DFT results

Compound & Space group & Theory & Density [g/cm³] & Energy above competing phases [meV/atom] & Cohesive energy [eV/atom] & States at Fermi level [per eV per atom] \\
\hline
Mg8CuAs6 & P31m & r2SCAN & 3.82 & 73 & 2.96 & 0.33 \\